DFT results

formula	space group	system	theory	ionization potential (IP) [eV]
ordered Hf<sub>0.75</sub>Zr<sub>0.25</sub>Se<sub>2</sub>	P2/m	2D sheet, 1 ML	r²SCAN+rVV10	5.8